First-principles data

1. CaFeOS [No. 4], (100) in-plane biaxial strain of -2.4%: DFT-HSE06 a 3.837 Å, cell parameter along the b axis 5.627 Å, unit-cell parameter c 6.675 Å, ρ_calc 3.447 g cm⁻³, avg. NN distance r_NN 2.129 Å, distance from calcium to the closest atom in its first coordination shell 2.294 Å
2. Sn2TiS3Se3 [No. 146]: DFT-PBEsol (remark: doubtful: it includes the strain energy of another functional's geometry) ΔE_f -0.6 eV/atom